Simulation summary

r2SCAN meta-GGA run on cubic YH3 finished: L* = 70, redness (a*) = 1, CIELAB yellow-blue coordinate b* = 1, chroma C* = 1
r2SCAN meta-GGA run on CaLaCo4B4 (No. 123) finished: L* = 71, redness (a*) = 3, CIELAB yellow-blue coordinate b* = 6, chroma C* = 7